Calculated properties

According to DFT-HSE06, Rh3Pt5 intermetallic (I4/mmm) (remark: doubtful: it includes the strain energy of another functional's geometry) has a formation energy of 0.0 eV/atom.
At the mBEEF level, a neutral Rb vacancy (site 2 of 2) in Rb4KH5 (R-3m) (40-atom cell, from the pure elements) (remark: doubtful: it includes the strain energy of another functional's geometry) shows a formation energy of 3.2 eV.